Li9P2N [R-3m] by DFT (PBEsol) → one-third of the trace of the high-frequency dielectric tensor 5.705, long-wavelength refractive index n_∞ averaged over polarisation directions 2.389
LiAgTaNbO₆ [#146] by DFT (PBEsol) → one-third of the trace of the high-frequency dielectric tensor 6.183, long-wavelength refractive index n_∞ averaged over polarisation directions 2.487, optical birefringence (extraordinary minus ordinary) -0.044
TiSnO₄ [#186] by DFT (PBEsol) → one-third of the trace of the high-frequency dielectric tensor 2.586
MgZnAl₄O₈ [#216] by DFT (PBE) → one-third of the trace of the high-frequency dielectric tensor 3.263, long-wavelength refractive index n_∞ averaged over polarisation directions 1.806, optical birefringence (extraordinary minus ordinary) 0.000
rock-salt CsH [#225] by DFT (PBEsol) → one-third of the trace of the high-frequency dielectric tensor 3.295
SiGe₅N₈ [#6] by DFT (PBE) → one-third of the trace of the high-frequency dielectric tensor 5.055, long-wavelength refractive index n_∞ averaged over polarisation directions 2.248
rock-salt BaO by DFT (PBEsol) → one-third of the trace of the high-frequency dielectric tensor 4.283, long-wavelength refractive index n_∞ averaged over polarisation directions 2.070, optical birefringence (extraordinary minus ordinary) 0.000 [measured: electronic permittivity 4 (square of refractive index), refractive index 1.98 (rock-salt, at 589 nm)]
zinc-blende BP by DFT-LDA (remark: doubtful) → one-third of the trace of the high-frequency dielectric tensor 9.164, long-wavelength refractive index n_∞ averaged over polarisation directions 3.027 [measured: electronic permittivity 8.2 (zinc-blende), refractive index 3]